4H-carborundum, Ga–C defect pair (Ga_Si–C_Si), 4H polytype, charge 0, spin 1/2, on the hexagonal site of Si and the quasi-cubic site of Si, about Cs symmetry, nucleus: C with 3 Si at 1.85 to 1.88 Å and 1 Ga at 1.98 Å, 3.28 Å from the atom with the most spin, mean of 2 alike; DD-PBE0 on HSE06 geometries; isotropic ¹³C hyperfine coupling a 5.19 MHz; axial ¹³C hyperfine coupling b (A∥ = a + 2b) 7.28 MHz; net spin on the atom (in its Voronoi cell) 0.067 electrons
C (space group Fd-3m), Ni on C's site, charge -1, spin 3/2, about Td symmetry, nucleus: C with 4 C at 1.54 to 1.55 Å, 2.95 Å from the atom with the most spin, mean of 12 alike; PBEsol on HSE06 geometries; isotropic ¹³C hyperfine coupling a 2.11 MHz; axial ¹³C hyperfine coupling b (A∥ = a + 2b) 0.38 MHz; net spin on the atom (in its Voronoi cell) 0.011 electrons